Calculated properties

HSE06 on r2SCAN geometries gives a Zn atom (bonded to 4 O; 2.53 Å from the defect) at interstitial H (charge -1; as a hydroxyl; nearest metals In at 2.4 Å, Zn at 2.5 Å, Ga at 2.6 Å, Zn at 2.9 Å and In at 3.0 Å) in amorphous-phase InGaZnO4 (remark: such values missed their lab check; a learned potential made the glass; the structure isn't a minimum in HSE06; it may ionize in a larger cell; metals trap two of the electrons, and in HSE06 such forms are almost never as stable as charge +1) a ⁶⁷Zn C_Q of 21.7 MHz.